First-principles data

PET-OMat-S (machine-learned potential) predicts that Sc2Ag5Al (R-3m) has a formation energy from the elements of -0.26 eV/atom.
GGA-PBE gives PbFCl (P6_3/mmc) (uniaxial strain ∥ [0001]: +1%) (remark: without LO-TO splitting) a top zone-centre optical mode of 238 cm^-1.
GGA-PBEsol predicts that TiMoN2 (P-3m1) (+0.5% (0001) biaxial strain) (remark: doubtful) has a mean density of states in a window of roughly ±0.2 eV centred on EF of 0.274 states/eV per atom.
GGA-PBE predicts that PdAl (Pm-3m) (on the lattice of NiAl) has a mean density of states in a window of roughly ±0.2 eV centred on EF of 0.279 states/eV per atom and an average Fermi velocity of 11.08 10⁵ m/s.
GGA-PBEsol predicts that CaZn2 (P6/mmm) (under an applied pressure of 3 GPa) has a mean density of states in a window of roughly ±0.2 eV centred on EF of 0.654 states/eV per atom and an average Fermi velocity of 5.892 10⁵ m/s.
GGA-PBEsol predicts that orthorhombic perovskite barium titanate has a computed lowest direct band-gap energy E_dir of 2.893 eV. When BaTiO3 (P4mm) is measured, the smallest direct gap is 3.05 eV (298 K, optical absorption).
GGA-PBEsol predicts that Li4PCl (R-3m) has a unit cell dimension a of 4.206 Å, a c lattice constant of 21.16 Å, a mass per unit volume of 1.447 g/cm^3, a mean NN distance of 2.445 Å, a shortest P–X distance (X in the first shell) of 2.348 Å and a maximum distance from P to its first-shell neighbors of 2.465 Å.
DFT-LDA predicts that TiNbS3Se (P3m1) (remark: doubtful: it includes the strain energy of another functional's geometry) has a formation energy from the elements of -1.19 eV/atom.